Computed values

PET-OMAD-S (machine-learned potential) gives tetragonal Hf3C2N [I4/mmm] a volume of 11.9 Å³/atom.
N12 gives tetragonal Ba2AgPO6 [I4/m] a volume of 13.1 Å³/atom.